Computed values

K3NiNp2O9 (P3m1); r2SCAN+U; EFG Vzz (Ni): -0.01 ×10²¹ V/m²; EFG asymmetry parameter η at the Ni site: 0.00; Ni NQCC (absolute value): 0.039 MHz; max. NQR freq. (Ni): 0.020 MHz
C8H18N2S (P-1); r2SCAN+rVV10; EFG Vzz (S): -12.9 ×10²¹ V/m²; EFG asymmetry parameter η at the S site: 0.28; S NQCC (absolute value): 21.7 MHz; max. NQR freq. (S): 11.0 MHz
Sr4RhGa3 (Pmm2); r2SCAN; EFG Vzz (Rh): 4.77 ×10²¹ V/m²; EFG asymmetry parameter η at the Rh site: 0.43
CaCdPb (P-62m); r2SCAN; EFG Vzz (Ca): 1.52 ×10²¹ V/m²; EFG asymmetry parameter η at the Ca site: 0.62; Ca NQCC (absolute value): 1.50 MHz; max. NQR freq. (Ca): 0.309 MHz; EFG Vzz (Cd): -2.85 ×10²¹ V/m²; EFG asymmetry parameter η at the Cd site: 0.39
SrTaRuAs2 (I-4m2); r2SCAN; EFG Vzz (Sr): -3.31 ×10²¹ V/m²; EFG asymmetry parameter η at the Sr site: 0.00; Sr NQCC (absolute value): 24.4 MHz; max. NQR freq. (Sr): 4.07 MHz; EFG Vzz (Ta): 22.3 ×10²¹ V/m²; EFG asymmetry parameter η at the Ta site: 0.00
YPdPtAg (Pmmm); r2SCAN; EFG Vzz (Ag): -7.06 ×10²¹ V/m²; EFG asymmetry parameter η at the Ag site: 0.46
Ca2MgAg3 (P63/mmc); r2SCAN; EFG Vzz (Ca): 0.54 ×10²¹ V/m²; EFG asymmetry parameter η at the Ca site: 0.00; Ca NQCC (absolute value): 0.534 MHz; max. NQR freq. (Ca): 0.115 MHz; EFG Vzz (Mg): -0.39 ×10²¹ V/m²; EFG asymmetry parameter η at the Mg site: 0.00
Ta5Nb2 (I4/mmm); r2SCAN; EFG Vzz (Nb): -1.23 ×10²¹ V/m²; EFG asymmetry parameter η at the Nb site: 0.00; Nb NQCC (absolute value): 9.55 MHz; max. NQR freq. (Nb): 1.59 MHz
KAgCeCl6 (P-31c); r2SCAN+rVV10; EFG Vzz (K): -0.27 ×10²¹ V/m²; EFG asymmetry parameter η at the K site: 0.00; K NQCC (absolute value): 0.392 MHz; max. NQR freq. (K): 0.196 MHz; EFG Vzz (Ag): 0.90 ×10²¹ V/m²; EFG asymmetry parameter η at the Ag site: 0.00
BaZnIn (P63/mmc); r2SCAN; EFG Vzz (Zn): 11.0 ×10²¹ V/m²; EFG asymmetry parameter η at the Zn site: 0.00; Zn NQCC (absolute value): 32.5 MHz; max. NQR freq. (Zn): 9.76 MHz; EFG Vzz (In): 14.3 ×10²¹ V/m²; EFG asymmetry parameter η at the In site: 0.00
Ba2CeCo2O6 (C2/m); r2SCAN+U; EFG Vzz (Ba): -6.09 ×10²¹ V/m²; EFG asymmetry parameter η at the Ba site: 0.67; Ba NQCC (absolute value): 34.7 MHz; max. NQR freq. (Ba): 18.6 MHz; EFG Vzz (Co): -3.67 ×10²¹ V/m²; EFG asymmetry parameter η at the Co site: 0.03
Sr8Cr3RuO16 (I422); r2SCAN+U; EFG Vzz (Ru): 3.21 ×10²¹ V/m²; EFG asymmetry parameter η at the Ru site: 0.00; Ru NQCC (absolute value): 35.7 MHz; max. NQR freq. (Ru): 10.7 MHz
CaCoSnO4 (Imma); r2SCAN+U; EFG Vzz (Ca): -1.04 ×10²¹ V/m²; EFG asymmetry parameter η at the Ca site: 0.25; Ca NQCC (absolute value): 1.02 MHz; max. NQR freq. (Ca): 0.218 MHz; EFG Vzz (Co): -10.3 ×10²¹ V/m²; EFG asymmetry parameter η at the Co site: 0.41
Cu2AgAu (P4/mmm); r2SCAN; EFG Vzz (Cu): 1.41 ×10²¹ V/m²; EFG asymmetry parameter η at the Cu site: 0.05; Cu NQCC (absolute value): 7.50 MHz; max. NQR freq. (Cu): 3.75 MHz; EFG Vzz (Ag): 3.67 ×10²¹ V/m²; EFG asymmetry parameter η at the Ag site: 0.00
CeHTe (P-6m2); r2SCAN; EFG Vzz (H): -0.33 ×10²¹ V/m²; EFG asymmetry parameter η at the H site: 0.03; H NQCC (absolute value): 0.023 MHz; max. NQR freq. (H): 0.017 MHz; EFG Vzz (Te): 6.46 ×10²¹ V/m²; EFG asymmetry parameter η at the Te site: 0.06
Y2BiFeO7 (Imma); r2SCAN+U; EFG Vzz (Bi): 35.3 ×10²¹ V/m²; EFG asymmetry parameter η at the Bi site: 0.40; Bi NQCC (absolute value): 361 MHz; max. NQR freq. (Bi): 59.3 MHz; EFG Vzz (Fe): -6.83 ×10²¹ V/m²; EFG asymmetry parameter η at the Fe site: 0.95